First-principles data

The reaction O-H* + InMe2(dmp) → O-InMe(dmp)* + CH4 (first ligand exchange; dmp = 3-dimethylaminopropyl) on α-cristobalite SiO2(101) with 4.9 single silanols per nm² (1.63 nm² cell) was studied in transition-state theory on HSE06-D3(BJ)//r2SCAN+rVV10 (remark: r2SCAN+rVV10 missed its lab check on barriers), where its log10 k for the surface reaction of the adsorbed reactant (k in s⁻¹, 100 °C) equals 4.7, its log10 k for the surface reaction of the adsorbed reactant (k in s⁻¹, 200 °C) equals 6.5, its log10 k for the surface reaction of the adsorbed reactant (k in s⁻¹, 300 °C) equals 7.7 and its log10 k for the surface reaction of the adsorbed reactant (k in s⁻¹, 400 °C) equals 8.5.
Within HSE06 ΔSCF on r2SCAN+rVV10 geometries, a surface Hf atom (bonded to 6 O, and to F of the adsorbate; 1.0 Å below the adsorbate-free surface's top heavy atom; Hf-O 2.00 to 2.36 Å, Hf-adsorbate F 1.97 Å) beside reacted NF3 (split into NO (with O from the slab, on O) and 3 × F (on Hf)) on hydroxylated monoclinic HfO2(001), with 7.6 bridging OH per nm² (coverage 0.95 per nm²) (remark: its lab check passed, but had no case like this; other products may be lower; less sure for a transition metal in a compound) is found to have a Hf 4f7/2 relative binding energy (substrate line set to zero) of -0.12 eV.